Simulation summary

We ran LDA on perovskite SrTiO3:Ca,Hf (1 Ca_Sr + 1 Hf_Ti per 8 f.u.) (one special quasirandom structure, stress-free, space group P1, pseudo-cubic axes ordered a ≤ b ≤ c) (remark: the same calculation in r2SCAN+rVV10 missed its lab check; the perovskite cell's tilts and polarity may come from its cation order; the cell is polar, so this may be a frozen ferroelectric's response; omits the quantum motion that keeps real SrTiO3 non-polar) and found that its frequency of the soft mode polarized along a is 76 cm^-1, its soft-mode frequency (E ∥ b) is 150 cm^-1, its soft-mode frequency (E ∥ c) is 35 cm^-1, its fractional soft-mode contribution to ε_ion along a is 0.21, its fractional soft-mode contribution to ε_ion along b is 0.14 and its soft-mode fraction of the ionic dielectric tensor component ε_ion,cc is 0.89.
We ran PBEsol + Kubo-Greenwood on magnesium atoms randomly occupying aluminum lattice sites in Al3Sc (#221) (concentration 8% on the aluminum sublattice, 5.8 per 100 sites overall, frozen ions, orientationally averaged) and found that its ρ_res is 10.6 μΩ cm and its concentration-normalised residual resistivity of the defects is 1.8 μΩ cm per % of sites.
When (CH3)2NNH2* on CH2CHCHCH2-precovered Ru(0001), 2.0 CH2CHCHCH2 nm⁻² (slab area 1.02 × 10⁻¹⁴ cm² per cell) is calculated with rev-vdW-DF2, the net Bader charge of the adsorbate is 0.10 e, the ΔΦ_ads is -0.91 eV and the highest harmonic wavenumber of the adsorbate is 3295 cm^-1.
When the silicon-vacancy pair (SiB–VN) in BN (#216) (ground-state structure at each charge state q) is calculated with r²SCAN (remark: not checked against measurements), the double donor level (2+/1+) above Ev is 1.96 eV, the pressure coefficient of the (+2/+1) transition level relative to the valence band maximum is -8 meV/GPa and the d(EC − ET)/dp, +2/+1 level is 12 meV/GPa.
When the iron-lithium pair (FeGa–LiGa) in beta-Ga2O3 (#12) (charge -2, spin 5/2, on the Ga site with 6 O at a mean 2.00 Å and the Ga site with 6 O at a mean 2.00 Å, about C1 symmetry, nucleus: Li with 6 O at 1.98 to 2.28 Å, part of the defect, 2.96 Å from the atom with the most spin) is calculated with r²SCAN on HSE06 geometries, the isotropic hyperfine constant a(⁷Li) is 0.32 MHz, the axial component b of the ⁷Li hyperfine tensor (A∥ = A_iso + 2b) is 1.08 MHz, the ⁷Li quadrupole coupling constant (QCC) is 0.08 MHz and the site spin magnetisation (Voronoi-cell integration) is 0.002 electrons.
We ran DD-r²SCAN on Li on Al's site in α-Al2O3 (R-3c) (net spin 1 μB at charge -1 and 0 μB at charge -2) (remark: such barriers missed their lab check, and real ones can be far lower) and found that its hole capture barrier from Marcus theory (initial charge state -2) is 0.12 eV.
When an N atom (bonded to 2 C and Zr) of intact adsorbed ZrCp(NMe2)3 on bare monoclinic HfO2(-111) (coverage 0.76 per nm²) is calculated with r²SCAN+rVV10, the d_min(N–C) is 1.44 Å, the maximum bond distance r_max(N–C) is 1.45 Å, the bond distance R(N–Zr) is 2.13 Å and the z − z(top heavy atom of the adsorbate-free surface) is 2.5 Å.
We ran rev-vdW-DF2 on an ordered monolayer of the phosphonic acid C12H24F3O3P (R-PO(OH)2 → RPO3H* + ½ H2, R = 12,12,12-trifluorododecyl) on bare TiN(100) (3.74 molecules per nm², 1 per cell) (remark: this kind of calculation missed its lab check) and found that its molecular layer thickness, taken as the vertical distance from the uncoated surface's top atom to the layer's top atom, H not counted is 14.3 Å.
We ran PBEsol ΔSCF on HSE06 geometries on a Si atom (bonded to 3 N at 1.79 to 2.07 Å; 3.5 Å from the defect's centre; 6.2 Å into the amorphous Si3N4 from the other interface) at an N vacancy (charge -3; 4.6 Å into the amorphous Si3N4 from the interface) in a stack of SiO2/Si3N4 (remark: atoms' shifts narrowly missed their lab check; one small model of the interface; atoms move off their sites; the frozen core made Si's shifts 12% too large in test molecules) and found that its final-state term of ΔEB(Si 2p) relative to the same atom in the defect-free model is -0.22 eV.
We ran r²SCAN molecular dynamics on the recoil ejection of MoBr2 from the surface of initially clean Mo(110) with 7.2 Br atoms added per nm² (outward-normal kick to the whole MoBr2 group incl. shared ligands, 10 Mo-Mo and 4 Br-Mo bonds to the surface, Mo 2.08 Å below the highest atom, 0.84 nm² cell, 0 K, single trajectory at 9.642 eV recoil) and found that its magnetisation integrated within the MoBr2 group's atomic spheres at t = 244.53 fs is 3.30 Bohr magnetons and its magnetisation integrated within the MoBr2 group's atomic spheres at t = 328.53 fs is 3.42 Bohr magnetons.
When interstitial H near the interface of HfO2/SiO2 on Si(110) (3.4 Å into the Si from interface 1, the upper (110) face of Si against SiO2, bonded to 2 Si at charge +1, bonded to 1 Si at charge -1) is calculated with HSE06 (remark: one site in one model), the net spin polarization N↑ − N↓ in charge state +1 is 0.00 Bohr magnetons, the H–Si bond length, the shortest bond of the H atom, in charge state +1 is 1.611 Å and the IAO charge on the hydrogen atom (q = +1) is -0.13 e.
When ε-TaN(10-11), N-terminated, with one N at 0.8 Å depth replaced by Zn (structural relaxation displaces zinc from the site) is calculated with BEEF-vdW on rescaled rev-vdW-DF2 geometries (remark: the same calculation in rev-vdW-DF2 missed its lab check on pure metals), the substitution energy of Zn for N, Zn from solid Zn, N returned to gaseous NH3 minus 3/2 H2 is 1.32 eV and the ΔE_seg (this site minus the equivalent site at 4.8 Å depth) is -5.96 eV.
When an H atom (neighbours Zn at 1.68 Å (which has 4 O), Ga at 1.80 Å (5 O); nearest O at 2.51 and 2.53 Å) at interstitial H (charge -1; as H on metal; nearest metals Zn at 1.7 Å, Ga at 1.8 Å, Zn at 3.1 Å, Zn at 3.2 Å and Ga at 3.2 Å) in amorphous Ga-Zn oxide (Ga:Zn = 1:1) is calculated with HSE06 on r²SCAN geometries (remark: such values missed their lab check, which had only other elements; a learned potential made the glass; usually not the lowest form at this charge), the C_Q (e²qQ/h) of ²H is 0.047 MHz and the asymmetry ηQ of the quadrupole coupling tensor is 0.66.
We ran rev-vdW-DF2 on r²SCAN+rVV10 geometries on one Ne atom in MgSiO3 (amorphous) (guest in the most stable position of one cell, its centre 2.62 Å from the nearest atom of the empty glass, nearest guest–host pair Ne–O at 2.71 Å) (remark: not checked against measurements; a learned potential made the glass) and found that its solution energy (relative to the free gas, negative if bound) is 0.11 eV.
When the reaction CCHC(CC)CC* → CCHCCC* + C2* on Al/Ru-terminated RuAl(110) is calculated with harmonic transition-state theory on RPBE//rev-vdW-DF2, the lg(k_fwd/s⁻¹) at 200 °C is 1.5, the lg(k_fwd/s⁻¹) at 300 °C is 3.6, the lg(k_fwd/s⁻¹) at 400 °C is 5.1 and the lg(k_rev/s⁻¹) at 300 °C, site-normalised, unit coverages is 4.8.
We ran HSE06 on the niobium-fluorine pair (Nb_Zr–F_i) in baddeleyite (ZrO2) (charge +1, spin 1/2, about C1 symmetry, nucleus: F with 2 O at 2.11 to 2.36 Å and 3 Zr at 2.25 to 2.44 Å, part of the defect, 2.11 Å from the atom with the most spin) (remark: a lower, rearranged state exists) and found that its site spin magnetisation (Voronoi-cell integration) is 0.088 electrons, its net s-electron spin within the atom's projector augmented-wave sphere is 0.004 electrons and its PAW-sphere p spin population of the atom is 0.082 electrons.